Computed values

formula & space group & system & method & theoretical lowest direct bandgap [eV] & observed \\
\hline
Ge (germanium) & - & using the r²SCAN-relaxed structure & B3LYP & 0.77 & - \\
Cd1 Cs2 Ge3 Se8 & P2$_1$2$_1$2$_1$, orthorhombic & - & HSE06+D3 & 2.38 & band gap 2.49 eV (orthorhombic) \\
rhombohedral cesium tribromogermanate & R3m, rhombohedral & after r2SCAN+rVV10 structural relaxation & CAM-B3LYP & 4.06 & - \\
NaH$_3$Se$_2$O$_6$ (sodium trihydrogen selenite) & P2$_1$/c, monoclinic & - & vdW-DF-cx & 4.33 & optical gap 4.95 eV (α, single crystal, 293 K, optical absorption edge) \\